Calculated properties

formula, method, result
the gas-phase abstraction WBr5 + CH3 → WBr4 + CH3Br, ωB97X-D3(BJ), W Hirshfeld charge (first product) 0.36 e; length of the newly formed C–Br bond in the second product 1.93 Å; Mayer bond order (MBO) of the newly formed C–Br bond in the second product 1.00; Hirshfeld (stockholder) charge on the second product's C atom -0.10 e
"WCl6 + CH3 → WCl5 + CH3Cl (abstraction, gas phase)", ωB97X-D3(BJ), W Hirshfeld charge (first product) 0.51 e; length of the newly formed C–Cl bond in the second product 1.77 Å; Mayer bond order (MBO) of the newly formed C–Cl bond in the second product 0.97; Hirshfeld (stockholder) charge on the second product's C atom -0.08 e